the reactant complex of the gas-phase ligand exchange TiH3Br + SiH4 → TiH4 + SiH3Br, singlet / ωB97X-D3(BJ) / r_Ti–Br (bond cleaved in the reaction) 2.35 Å / MBO(Ti–Br) for the bond broken during the reaction 1.05 / r_Si–H (bond cleaved in the reaction) 1.55 Å / MBO(Si–H) for the bond broken during the reaction 0.70 / Ti-H internuclear distance for the bond formed in going from reactants to products 1.99 Å / Ti–H Mayer BO (bond made in the reaction) 0.25